Simulation summary

At the HSE06 level, the fluorine–fluorine complex (F$_{\mathrm{O}}$–F$_{\mathrm{O}}$) in cubic yttrium(III) oxide (No. 206) shows a metastable trap level E$_t$ − E$_v$ (+/2+) of 4.77 eV, a metastable trap depth E$_c$ − E$_t$ (+/2+) of 0.89 eV, a metastable trap level E$_t$ − E$_v$ (0/+) of 4.62 eV and a metastable trap depth E$_c$ − E$_t$ (0/+) of 1.04 eV.